Simulation summary

Ir7 Rh1 [#225], (2 1 1) slab
functional: DFT (r2SCAN)
surface energy: 3.0 J/m2

Hf3Zr6N [Cmc21], (041) surface
functional: DFT (r2SCAN)
surface energy: 2.0 J/m2

Hg1 Rb2 Se4 Si1 [#121], (1 1 0) slab
functional: DFT (r2SCAN)
surface energy: 0.2 J/m2

Ac2 In1 Te1 [#123], (1 1 0) slab
functional: DFT (r2SCAN)
surface energy: 0.5 J/m2

SrHg7Zn8S16 [P1], (100) surface
functional: DFT (r2SCAN)
remark: perhaps lowered by a distortion
surface energy: 0.4 J/m2

A7 Sb, (01-12) slab
functional: DFT (r2SCAN)
surface energy: 0.3 J/m2

CdAl4As4S [R3m], (11-23) surface
functional: r²SCAN+rVV10
remark: may be polar
surface energy: 1.0 J/m2

beta-W-type Nb3In, (3 2 1) slab
functional: DFT (r2SCAN)
surface energy: 2.1 J/m2

B2 CsF, (2 1 1) slab
functional: DFT (r2SCAN)
surface energy: 0.2 J/m2

perovskite CaNbO3, (0 0 1) slab
functional: DFT-PBEsol
surface energy: 1.3 J/m2

CePdBi [F-43m], (110) surface
functional: r²SCAN+rVV10
surface energy: 1.2 J/m2

Pd1 Zn4 [#87], (1 2 1) slab
functional: DFT (r2SCAN)
surface energy: 1.0 J/m2

Ca3TlN [Pm-3m], (110) surface
functional: DFT (r2SCAN)
surface energy: 0.9 J/m2

As4 Mg1 Sn2 Zn1 [#82], (1 1 0) slab
functional: r²SCAN+rVV10
surface energy: 0.8 J/m2

Ca1 Ga3 Ir1 [#221], (2 1 0) slab
functional: DFT (r2SCAN)
surface energy: 1.2 J/m2

Br2 Nb1 S2 [#12], (0 0 1) slab
functional: r²SCAN+rVV10
surface energy: 0.1 J/m2

Se6 Ta2 V1 [#12], (2 0 -1) slab
functional: r²SCAN+rVV10
surface energy: 0.2 J/m2

Cd1 Pt1 Sm1 [#189], (20-21) slab
functional: DFT (r2SCAN)
surface energy: 1.1 J/m2

Cs3TlBi2 [Ibam], (110) surface
functional: r²SCAN+rVV10
surface energy: 0.2 J/m2

In1 Li3 Nb8 O22 [#1], (0 0 1) slab
functional: DFT (r2SCAN)
surface energy: 0.9 J/m2

SrSeO4 [I41/a], (112) surface
functional: DFT (r2SCAN)
surface energy: 0.6 J/m2

LaNb3O9 [P21/m], (10-2) surface
functional: DFT (r2SCAN)
surface energy: 0.6 J/m2

ordered Cd0.2Zn0.8Se [#160], (11-23) slab
functional: r²SCAN+rVV10
surface energy: 0.6 J/m2

antiperovskite Mn3ZnN [Pm-3m], (100) surface
functional: r²SCAN+rVV10
surface energy: 1.6 J/m2

O8 Ta3 [#26], (0 0 1) slab
functional: DFT (r2SCAN)
remark: perhaps lowered by a distortion
surface energy: 0.7 J/m2

Ba1 Mg1 O2 [#63], (1 5 0) slab
functional: DFT (r2SCAN)
surface energy: 0.8 J/m2

Hf3 O12 Sc4 [#2], (1 0 -4) slab
functional: DFT (r2SCAN)
surface energy: 1.2 J/m2

2H-BaNiO3 [#194], (10-10) slab, nonmagnetic calculation
functional: DFT (r2SCAN)
surface energy: 0.7 J/m2

Pd4 Si1 Zn1 [#62], (1 1 0) slab
functional: RPBE
surface energy: 1.1 J/m2

Ba2SnS4 [P21/c], (100) surface
functional: DFT (r2SCAN)
surface energy: 0.4 J/m2

Fe4 Ir3 [#12], (0 1 0) slab
functional: DFT (r2SCAN)
surface energy: 2.5 J/m2

C3 Hf5 Sn2 [#166], (01-15) slab
functional: DFT (r2SCAN)
surface energy: 1.9 J/m2